DFT results

At the r²SCAN level, the (1 0 0) surface of GeLiTe$_2$ [P-1, No. 2] shows an ionization potential of 4.68 eV.

According to r²SCAN+rVV10, the (11-20) surface of CdAlSbTe [R3m] has an ionization potential of 5.31 eV.

At the r²SCAN level, the (1 0 0) surface of AlInTe$_4$Zn [I-4, No. 82] shows an ionization potential of 5.52 eV.

According to r²SCAN, the (0001) surface of NaAlP2S6 [P-31c] has an ionization potential of 6.88 eV.

At the r²SCAN level, the (001) surface of MgHg2CdTe4 [I-42m] shows an ionization potential of 5.61 eV.

At the r²SCAN level, the (0 1 -1) surface of N$_2$WY [P-1, No. 2] shows an ionization potential of 2.22 eV.

According to r²SCAN+rVV10, the (10-14) surface of LiSbTe$_2$ [R-3m, No. 166] has an ionization potential of 4.62 eV.

At the r²SCAN+rVV10 level, the (0001) surface of Nd2CF2 [P-3m1] (remark: 4f levels left out) shows an ionization potential of 4.00 eV.

At the r²SCAN level, the (1 1 -1) surface of AlNbO$_4$ (aluminum niobate) [P2/c, No. 13] shows an ionization potential of 7.40 eV.

According to r²SCAN+U, the (0 1 0) surface of GeLi$_2$MnO$_4$ [Pmn2$_1$, No. 31] has an ionization potential of 5.12 eV.

At the r²SCAN level, the (1 1 2) surface of Pb$_4$S$_5$Sn [I4/mmm, No. 139] shows an ionization potential of 4.53 eV.

At the r²SCAN level, the (0 1 0) surface of AlBa$_4$NbO$_8$ [Cmmm, No. 65] shows an ionization potential of 2.94 eV.